Calculated properties

- rhombohedral perovskite LaAlO3, Sr_La-V_O: PBE0 (remark: a level of Sr_La–v_O may be missing) transition level above valence band (+2/+1) 0.38 eV, transition level above valence band (+1/0) 4.13 eV, transition level above valence band (0/-1) 4.55 eV
- Ta2MoO6 [P42/mnm]: r2SCAN+U shifted to the HSE06 gap direct absorption at 589 nm 10 per μm
- Ca5Ge2Bi [I4/mcm]: r2SCAN magnetic moment 0.00 μB per atom
- RuVSe4 [P1]: HSE06 computed band gap 0.22 eV